DFT results

Q: What does HSE06 hybrid DFT give for Ga2 In1 N4 Sb1 (No. 160) (remark: without LO-TO splitting)?
A: The top optical phonon is 669 cm-1.